{"formula": "magnesium cadmium sulfide Mg3CdS4", "sg": "P-43m", "xc": "PBEsol0", "theoretical E_g [eV]": 4.41}
{"formula": "CaSrGe4O10", "sg": "P1", "xc": "PBEsol", "cell volume per atom [Å^3/atom]": 11.7}
{"formula": "CeRh2Ge2", "sg": "I4/mmm", "case": "(100) surface, 8.2 Å film", "xc": "HSE06", "net magnetic moment μ [μ_B/atom]": 0.21}
{"formula": "iron cobalt boride Fe5Co3B8", "sg": "Cm", "xc": "OFR2", "remark": "doubtful: it includes the strain energy of another functional's geometry", "alloy formation enthalpy from the Pnma parent compounds FeB and CoB [meV/atom]": 17.01}
{"formula": "In6AsSb5", "sg": "P4mm", "case": "neutral missing indium atom (v_In) (next to 2 In and 4 Sb), 24-atom supercell, elemental reference states", "xc": "rMS-RPBEl", "remark": "doubtful: it includes the strain energy of another functional's geometry", "E_form [eV]": 0.19}
{"formula": "Hf-Zr-Ag compound HfZr2Ag", "sg": "P4/mmm", "case": "(1 1 0) surface, 6.7 Å thick", "xc": "r2SCAN", "surface energy γ [J/m^2]": 1.78}
{"formula": "ZnGaAlS4", "sg": "I-4", "case": "Bi substituting for Zn, 1 in 5", "xc": "PBEsol+D3(BJ)", "total magnetic moment per cell [μB]": 1, "maximum local spin moment [μB]": 0.211}
{"formula": "beta-PbO2", "sg": "P42/mnm", "case": "(110) surface, 7.1 Å film", "xc": "GW (G0W0 from PBEsol)", "theoretical E_g^dir [eV]": 1.124}
{"formula": "Sc-Zr-Ru-Ir compound ScZrRuIr", "sg": "Imm2", "xc": "PBEsol", "average DOS within approximately ±0.4 eV of the Fermi level [states/eV per atom]": 0.354, "isotropic shear modulus μ (Hill approximation) [GPa]": 84.25, "aggregate Young's modulus Y (VRH) [GPa]": 220.4, "ν_VRH": 0.308, "longitudinal sound speed in the polycrystalline material [km s⁻¹]": 5.312, "S-wave velocity of the polycrystalline material [km s⁻¹]": 2.799}
{"formula": "PoSbI", "sg": "C2/m", "case": "tin on the antimony site (Sn_Sb), site fraction 1/12", "xc": "rVV10", "energy of substitution [eV]": -0.01}
{"formula": "Cd3ZnMgSTe4", "sg": "Cc", "xc": "r2SCAN", "cell volume per atom [Å^3/atom]": 31.2}
{"formula": "potassium sodium plutonium chloride KNaPuCl6", "sg": "Cm", "xc": "PET-OMat-S (machine-learned potential)", "cell volume per atom [Å^3/atom]": 33.2}
{"formula": "hafnium cobalt nickel silicide HfCoNiSi3", "sg": "R3m", "case": "aluminum on the nickel site (Al_Ni), site fraction 1/4", "xc": "r2SCAN", "energy of substitution [eV]": 1.11}
{"formula": "TiZrHf4N4O6", "sg": "Cm", "xc": "PBEsol", "alloy formation enthalpy from the Amm2 parent compounds Hf2TiN2O3 and Hf2ZrN2O3 [meV/atom]": 3.459}
{"formula": "MoSTe", "sg": "Imm2", "case": "freestanding sheet, 1 ML", "xc": "LDA", "valence band maximum below the vacuum level [eV]": 5.41}
{"formula": "Hf3ZrC2Sn2", "sg": "P3m1", "case": "neutral antisite zirconium on the hafnium sublattice (Zr_Hf) (site 2 of 3), periodic cell with 32 atoms", "xc": "HSE06", "average DOS within approximately ±0.4 eV of the Fermi level [states/eV per atom]": 0.310}
{"formula": "cadmium indium oxide CdIn2O4", "sg": "I4_1/amd", "case": "molybdenum on the cadmium site (Mo_Cd), site fraction 1/4", "xc": "r2SCAN", "energy of substitution [eV]": 2.26}
{"formula": "In2MnZr2Se6", "sg": "C2/m", "case": "(010) surface, 11.3 Å film", "xc": "r2SCAN", "electron affinity (EA) [eV]": 4.53}
{"formula": "niobium cobalt boride NbCoB2", "sg": "Pnma", "case": "(0 1 0) surface, 7.9 Å thick", "xc": "PBEsol", "electron work function [eV]": 4.56}
{"formula": "TaRbP2O8", "sg": "C2/m", "case": "nitrogen on the oxygen site (N_O) (site 2 of 3), site fraction 1/24", "xc": "r2SCAN", "total magnetic moment per cell [μB]": 1, "maximum local spin moment [μB]": 0.550}
{"formula": "Ta2NbVN4", "sg": "P-6m2", "case": "(11-20) surface, 7.2 Å film", "xc": "MS-B86bl", "remark": "doubtful", "maximum local spin moment [μB]": 1.429}
{"formula": "Y-Pd-Sn compound Y3Pd2Sn3", "sg": "P-62m", "case": "(10-10) surface, 13.1 Å thick", "xc": "r2SCAN", "surface energy γ [J/m^2]": 1.33}
{"formula": "LiNaSeO4 (1 0 0)", "sg": "I-4", "case": "7.9 Å thick", "xc": "HSEsol", "electron affinity (EA) [eV]": 2.85}
{"formula": "D4-ordered AgSbTe2 (1 1 0)", "case": "9.0 Å thick", "xc": "PBEsol", "surface energy γ [J/m^2]": 0.29}
{"formula": "Ti3Pt2NiGe3", "sg": "Imm2", "xc": "r2SCAN", "formation energy [eV/atom]": -0.89}
{"formula": "barium tin sulfide Ba2Sn3S8", "sg": "C2/m", "case": "neutral missing tin atom (v_Sn) (site 2 of 2), 26-atom supercell, elemental reference states", "xc": "PBEsol", "E_form [eV]": 2.14}
{"formula": "Zr6IrTe2", "sg": "P31m", "case": "W substituting for Zr (14-fold site), 1 in 18", "xc": "r2SCAN+SOC", "average DOS within approximately ±0.4 eV of the Fermi level [states/eV per atom]": 0.614}
{"formula": "Cr-Pd compound Cr3Pd", "sg": "Pm-3n", "xc": "PBEsol+SOC", "average DOS within approximately ±0.4 eV of the Fermi level [states/eV per atom]": 1.347}
{"formula": "yttrium zirconium nitride Y5Zr3N8", "sg": "R-3m", "case": "tantalum on the zirconium site (Ta_Zr), site fraction 1/6", "xc": "r2SCAN+D3(BJ)+SOC", "average DOS within approximately ±0.4 eV of the Fermi level [states/eV per atom]": 0.223}
{"formula": "Ga11GeSe6S6", "sg": "P31m", "case": "near configuration", "xc": "GW (G0W0 from r2SCAN)", "theoretical widest band gap in the vicinity of the Fermi level [eV]": 1.256, "theoretical energy of the lowest unoccupied state relative to the highest occupied state [eV]": 1.256}
{"formula": "Mg3PdAl3Ge2", "sg": "P-62m", "xc": "WC", "formation energy [eV/atom]": -0.39}
{"formula": "Rb4HCl2Br", "sg": "P2/m", "case": "neutral missing chlorine atom (v_Cl) (site 2 of 2), periodic cell with 32 atoms", "xc": "r2SCAN", "average displacement of first-nearest-neighbor atoms away from the defect site [Å]": 0.091, "max. displacement of host atoms [Å]": 0.122}